| crystal | space group | functional | result |
|---|---|---|---|
| CdMg2TeSe2 | Cmc21, #36 | the study of doping limits (r²SCAN+rVV10, against HSE06's band edges) | n-type doping limit below the conduction-band bottom -0.08 eV; p-type doping limit above the valence-band top 0.13 eV; higher doping limit 0.13 eV |
| Na2GeSe3 | P21/c, #14 | the study of doping limits (r²SCAN+rVV10, against HSE06's band edges) | n-type doping limit below the conduction-band bottom 0.82 eV; p-type doping limit above the valence-band top 0.33 eV; higher doping limit 0.82 eV |
| indium tellurate | P42/mnm, #136 | the study of doping limits (r²SCAN, against HSE06's band edges) | n-type doping limit below the conduction-band bottom -1.546 eV; p-type doping limit above the valence-band top 1.28 eV |
| Ag2K2GeSe4 | Fddd, #70 | the study of doping limits (r²SCAN+rVV10, against HSE06's band edges) | n-type doping limit below the conduction-band bottom 0.57 eV |